Calculated properties

Within r2SCAN+SOC, the Ir-Au compound Ir3Au [R-3m, No. 166] ((0001) biaxial strain, ε∥ = +2%, ε⊥ = 0) is found to have an average DOS within approximately ±0.2 eV of the Fermi level of 0.940 states/eV per atom and a mean Fermi velocity ⟨vF⟩ of 4.650 10⁵ m/s.
Within HSE, CuFeSe2 [P-4m2] (remark: not the ground state) is found to have an average DOS within approximately ±0.2 eV of the Fermi level of 0.164 states/eV per atom, an electron spin polarization in an energy window around EF of -41.94 % and a largest atomic spin magnetic moment of 3.860 μB.
the La-Au-Pt compound LaAu2Pt3 [Cmmm, No. 65] was studied in GGA-PBEsol, where its average DOS within approximately ±0.2 eV of the Fermi level equals 0.551 states/eV per atom, its Hill shear modulus equals 59.75 GPa, its Young's modulus (Voigt–Reuss–Hill average) equals 160.2 GPa, its polarization-averaged intraband plasma energy equals 4.537 eV, its ⟨ρλ⟩ (orientational average) equals 13.00 10⁻¹⁶ Ω m² and its ν_VRH equals 0.341.
Within r²SCAN, the Co-Mg compound CoMg [Pm-3m, No. 221] is found to have an average DOS within approximately ±0.2 eV of the Fermi level of 1.872 states/eV per atom, a mean Fermi velocity ⟨vF⟩ of 2.492 10⁵ m/s, an electron spin polarization in an energy window around EF of -78.87 % and a largest atomic spin magnetic moment of 1.424 μB.
Within r²SCAN, Ni2C [I4/mcm] (at 8 GPa) is found to have an average DOS within approximately ±0.2 eV of the Fermi level of 0.325 states/eV per atom.
Within GGA-PBEsol, VZr2 [P6/mmm] is found to have an average DOS within approximately ±0.2 eV of the Fermi level of 0.893 states/eV per atom, a mean Fermi velocity ⟨vF⟩ of 3.262 10⁵ m/s, an electron spin polarization in an energy window around EF of 22.64 %, a Hill shear modulus of 41.19 GPa, a Young's modulus (Voigt–Reuss–Hill average) of 109.9 GPa and a C11 of 191.8 GPa.
Within rev-vdW-DF2, the Ru-Mo-Al compound Ru3Mo3Al2 [R32, No. 155] is found to have an average DOS within approximately ±0.2 eV of the Fermi level of 0.824 states/eV per atom.
the Sr-Ag-Al compound Sr2Ag2Al [Immm, No. 71] was studied in r²SCAN, where its average DOS within approximately ±0.2 eV of the Fermi level equals 0.506 states/eV per atom.
the titanium tungsten germanide TiWGe4 [F222, No. 22] was studied in DFT-LDA, where its average DOS within approximately ±0.2 eV of the Fermi level equals 0.476 states/eV per atom.
Within HSE, Ti3Ru2CoAl3 [P-62m] is found to have an average DOS within approximately ±0.2 eV of the Fermi level of 0.431 states/eV per atom.
the Pt-Ga-Al compound Pt2Ga2Al [P-3m1, No. 164] was studied in DFT-LDA, where its average DOS within approximately ±0.2 eV of the Fermi level equals 0.202 states/eV per atom.
Within DFT-LDA, Y5SbP4 [Immm, No. 71] (shear strain of +6.75% between the [010] and [001] directions) is found to have an average DOS within approximately ±0.2 eV of the Fermi level of 0.141 states/eV per atom.